a (010)-oriented Zn2MgSe2Te surface (Cm) (film thickness 4.2 Å) was studied in MS0, where its electron affinity χ equals 2.95 eV. Within GGA-PBEsol, the (100) surface of PbSbO2I (Cmcm) (11.5 Å film) is found to have an electron affinity χ of 4.74 eV. a (001)-oriented NbRhO4 surface (P2/c) (film thickness 10.2 Å) was studied in r²SCAN, where its electron affinity χ equals 5.52 eV. a (110)-oriented CrK3H6 surface (Fm-3m) (film thickness 5.9 Å) was studied in HSE12s, where its electron affinity χ equals 1.28 eV. a (100)-oriented Al2GaN3 surface (I-4m2) (film thickness 9.4 Å) was studied in r²SCAN, where its electron affinity χ equals 3.12 eV. A two-dimensional (2D) nanosheet of InClBr2 (P1) (1L) was studied in r2SCAN+D3(BJ), where its electron affinity χ equals 4.00 eV. A (11-20) thin film of Ga4N3P (thickness t ≈ 8 Å (ordered-cell indices), Sb substitution at the outermost P sites) was studied in HSE, where its electron affinity χ equals 3.83 eV. Within HISS, the (010) surface of Sc2Te3 (Immm) (14.4 Å film) is found to have an electron affinity χ of 4.16 eV. A two-dimensional (2D) nanosheet of Mg2SeI2 (R-3m) (2 layers thick) was studied in HSE12, where its electron affinity χ equals 3.15 eV. a (11-20)-oriented InBiO3 surface (R3c) (film thickness 8.8 Å) was studied in LDA, where its electron affinity χ equals 4.13 eV. A two-dimensional (2D) nanosheet of CrS2 (R3m) (4 layers thick) was studied in HISS (remark: doubtful), where its electron affinity χ equals 5.49 eV. Within mBEEF, V_Se^{0} (next to 1 As) in a sheet of AsSe2 (30-atom supercell) (remark: doubtful) is found to have an electron affinity χ of 4.04 eV. a (100)-oriented MgCs2I4 surface (I4/mmm) (film thickness 11.6 Å) was studied in HSE, where its electron affinity χ equals 2.29 eV. A two-dimensional (2D) nanosheet of BiYO2I2 was studied in r²SCAN (remark: doubtful), where its electron affinity χ equals 4.24 eV. a (100)-oriented MgCs2Cl4 surface (I4/mmm) (film thickness 10.1 Å) was studied in rev-vdW-DF2, where its electron affinity χ equals 1.87 eV. Within vdW-DF3-opt1, the (010) surface of Ag2SiSeTe2 (Cmc21) (11.1 Å film) is found to have an electron affinity χ of 4.40 eV. a (010)-oriented RbI3 surface (Pnma) (film thickness 13.1 Å) was studied in HISS, where its electron affinity χ equals 3.66 eV. Within mTASK, a (001)-oriented SnHfO4 surface (P2/c) (film thickness 10.5 Å) is found to have an electron affinity χ of 2.62 eV. Within HSE, a (100)-oriented Sn3O4 surface (Pbam) (film thickness 7.3 Å) is found to have an electron affinity χ of 4.05 eV. Within HSE, a (100)-oriented LiCsI2 surface (Immm) (film thickness 11.7 Å) is found to have an electron affinity χ of 1.61 eV. Within GGA-PBEsol, a (11-20)-oriented Mg2SeTe surface (R-3m) (film thickness 10.0 Å) is found to have an electron affinity χ of 4.25 eV. Within GGA-PBEsol, a (010) film of CaZrO3 (about 10 Å thick (on the ordered crystal's own axes), with Mg for the outermost Ca) is found to have an electron affinity χ of 2.29 eV. Within HSE, a (001)-oriented ZrCu4S4 surface (I-42m) (film thickness 16.0 Å) is found to have an electron affinity χ of 4.27 eV. Within rev-vdW-DF2, a (010)-oriented Ga3InN2Sb2 surface (Cm) (film thickness 7.6 Å) is found to have an electron affinity χ of 4.20 eV. a (010)-oriented Y2SrTe4 surface (Cmcm) (film thickness 14.2 Å) was studied in EV93, where its electron affinity χ equals 4.69 eV. Within HSE, a (100)-oriented In2CuAgSe4 surface (I-42m) (film thickness 8.9 Å) is found to have an electron affinity χ of 5.11 eV. a (001)-oriented Al2GaInO6 surface (C2/c) (film thickness 7.8 Å) was studied in GGA-PBEsol, where its electron affinity χ equals 5.37 eV. Within TM, the (100) surface of Rb2TlBr3 (Immm) (9.5 Å film) is found to have an electron affinity χ of 1.47 eV. Within HSE, a (100)-oriented CdKAs surface (P4/nmm) (film thickness 9.0 Å) is found to have an electron affinity χ of 2.62 eV. A (010) thin film of AuYSrSe3 (approximately 8 Å thick, indexed in the unit cell of the ordered structure) was studied in GAM, where its electron affinity χ equals 3.56 eV. a (100)-oriented VLaO3 surface (Pnma) (film thickness 5.5 Å) was studied in HSE (remark: not the ground state; doubtful), where its electron affinity χ equals 2.14 eV. Ga_In in a sheet of InSiTe3 (1 of 6 replaced) was studied in sX-LDA, where its electron affinity χ equals 4.72 eV.